DFT results

[r²SCAN+U+rVV10] Mo3SCl7 (P3m1): average atomic basin volume of molybdenum from Bader analysis = 14.2 Å3, average atomic basin volume of sulfur from Bader analysis = 26.2 Å3, average atomic basin volume of chlorine from Bader analysis = 27.4 Å3